formula & functional & remark & thermochemical threshold energy at 0 K [eV] \\
\hline
ion-pair production in the gas phase (e + SiF2I → SiFI⁺ + F⁻ + e) & r²SCAN-D4//ωB97X-D3(BJ) & not checked against measurements & 10.83 \\